Within binary-encounter-Bethe (BEB) theory on G0W0 levels//ωB97X-D3(BJ), gaseous HCOOH (name: formic acid) (remark: not checked against measurements) is found to have an electron-impact ionisation rate coefficient for Maxwellian electrons at kT = 2 eV of 4.5e-17 m³/s, an electron-impact ionisation rate coefficient for Maxwellian electrons at kT = 3 eV of 5e-16 m³/s, an electron-impact ionisation rate coefficient for Maxwellian electrons at kT = 5 eV of 4.3e-15 m³/s and an electron-impact ionisation rate coefficient for Maxwellian electrons at kT = 10 eV of 2.8e-14 m³/s.
SiHCl3 adsorbed on Si-terminated C54-TiSi2(111) precovered with 4.4 CH3CH(CH3)O per nm² (1.36 nm² cell) was studied in rev-vdW-DF2 (remark: the surface itself rearranges; the layer rearranges into a lower form than its reference; the search may have missed a lower arrangement of the layer), where its sum of net atomic Bader charges over the adsorbate equals 0.00 e, its Δφ on adsorption equals -0.21 eV and its harmonic ν_max of the adsorbate equals 2236 cm-1.
Strontium substituting for zinc in ZnInGaO4 (space group R3m) (ordered model, neutral, 1e20 defects/cm³) was studied in HSE06 (partly with r2SCAN force constants) + T-matrix and Boltzmann transport (remark: the same calculation in r2SCAN missed its lab check; the real, disordered material conducts heat much less well), where its mean defect-induced phonon scattering rate at 0.5 THz equals 0.13 ns⁻¹, its mean defect-induced phonon scattering rate at 1 THz equals 2.8 ns⁻¹, its mean defect-induced phonon scattering rate at 1.5 THz equals 41 ns⁻¹, its mean defect-induced phonon scattering rate at 2 THz equals 130 ns⁻¹, its mean defect-induced phonon scattering rate at 3 THz equals 59 ns⁻¹ and its mean defect-induced phonon scattering rate at 4 THz equals 45 ns⁻¹.
A freestanding 1.31-nm-thick (0001)-oriented thin film of TaSi2 (space group P6_222) (6 atomic layers, 300 K, current along [11-20]) was studied in PBEsol + non-self-consistent spin-orbit coupling on rescaled r2SCAN geometries (remark: not checked against measurements), where its width-normalized ballistic conductance at ΔEF = -0.2 eV equals 8.57 G₀/nm, its width-normalized ballistic conductance at ΔEF = -0.1 eV equals 8.28 G₀/nm, its width-normalized ballistic conductance at ΔEF = +0.1 eV equals 8.72 G₀/nm and its width-normalized ballistic conductance at ΔEF = +0.2 eV equals 8.04 G₀/nm.
Within HSE06 ΔSCF, an O atom (bonded to 2 Si at 1.65 to 1.68 Å and 1 La at 2.48 Å; bonded to the added La; 0.6 Å into the amorphous SiO2 from the interface) at an O vacancy with 2 La in place of Hf and Zr beside it (charge 0; 0.8 Å into the orthorhombic Hf0.5Zr0.5O2 from the interface) in a stack of amorphous SiO2 with an orthorhombic Hf0.5Zr0.5O2(100) overlayer (remark: atoms' shifts narrowly missed their lab check; one small model of the interface; the alloy is an ordered stand-in; includes a wider rearrangement of the stack; atoms move off their sites) is found to have an O 1s core-level shift relative to the same atom in the defect-free structure of -0.04 eV.
An O atom (bonded to 1 In and 2 Ga; 3.63 Å from the defect) at interstitial H (charge -1; as a hydroxyl; nearest metals Zn at 2.2 Å, In at 2.4 Å, In at 2.6 Å, In at 2.8 Å and Ga at 3.3 Å) in non-crystalline In–Ga–Zn oxide with [In]:[Ga]:[Zn] = 2:3:1 was studied in LAK on r2SCAN geometries (remark: such values missed their lab check; a learned potential made the glass; metals trap two of the electrons, and in HSE06 such forms are almost never as stable as charge +1), where its C_Q(¹⁷O) equals 5.31 MHz.
CH3OH(ad) on a Ru(10-15) slab preloaded with 1.8 acac ligands per nm² (1.69 nm² cell, acac: acetylacetonate) was studied in rev-vdW-DF2 (remark: this method missed its lab check on clean surfaces), where its adsorption energy, with more negative values meaning stronger binding equals -1.48 eV.
a near-interface C vacancy at nitrided SiO2 on the polar faces of 4H-SiC (0.8 Å into the 4H-SiC from interface 2, the C face, (000-1), of 4H-SiC against nitrided SiO2, at a site bonded to 1 O + 3 Si) was studied in HISS (remark: one site in one model; the defect moves or rebonds away from this site; the same calculation in HSE06 missed its lab check), where its U_eff (q = +1) equals -0.29 eV.
Within ωB97M-V/SMD//B3LYP-D4, the Si(GeH3)3-OH + OH⁻ Si-O bond-cleavage step in water, on a cluster model of SiGe (3 further explicit waters, etchant at 1 mol/L, associative path) (remark: this method missed its lab check) is found to have a ΔE_elec of the reactant complex vs. separated reactants of -82.4 kJ mol⁻¹, a relative electronic energy of TS1 (Si–O formation and H transfer, separated reactants set to zero) of -24.7 kJ mol⁻¹, an electronic energy of the intermediate (IM, adduct) relative to the separated-reactant asymptote of -69.2 kJ mol⁻¹, an E_elec(TS2, Si–O breaking and H transfer) − E_elec(separated reactants) of -36.1 kJ mol⁻¹ and a relative electronic energy of the product complex (separated reactants set to zero) of -81.5 kJ mol⁻¹.
Within HSE06 + one-dimensional multiphonon theory, Ti on Zn's site in zinc-blende ZnS (space group F-43m) (net spin 0 μB at charge +2 and 1 μB at charge +1) (remark: other routes probably dominate; such values missed their lab check badly, and real capture can be far faster) is found to have a hole-capture cross section of the +1 charge state at room temperature, direct multiphonon process of 2.2e-22 cm², a hole-capture cross section of the +1 charge state at 150 K, direct multiphonon process of 4.3e-23 cm², a hole-capture cross section of the +1 charge state at 450 K, direct multiphonon process of 4.2e-22 cm², a direct multiphonon rate coefficient for hole capture at room temperature into the defect with initial charge q = +1 of 2.5e-15 cm³/s and an activation energy of the hole capture cross section near 300 K for charge state +1 of 0.05 eV.
Within PBEsol ΔSCF on r2SCAN+rVV10 geometries, an N atom (in NH2; bonded to 2 H, and to 2 W of the surface) of the adsorbed product of the step NH3 → NH2* + H* (NH3 dissociates at a bond to H) on O-covered W(110) (0.50 ML, threefold sites, 2×1) (coverage 0.88 per nm²) (remark: not checked against measurements; the product may have lower forms) is found to have a XPS chemical shift of N 1s vs. N bonded to 3 H in NH3(g) (adsorbate-free surface work function added) of -2.07 eV.
the Nb_Hf substitution in the TiN(001)/amorphous HfO2/TiN(001) sandwich containing 5.2 extra O per nm² (2.6 Å from the electrode's outer plane at interface 1, at a site bonded to 1 N + 7 O, 8.6×10¹³ per cm²) was studied in DFT-PBEsol (remark: one site in one model; not checked against measurements), where its formation energy at the electrode's Fermi level (against bcc Nb and hcp Hf) equals 2.34 eV.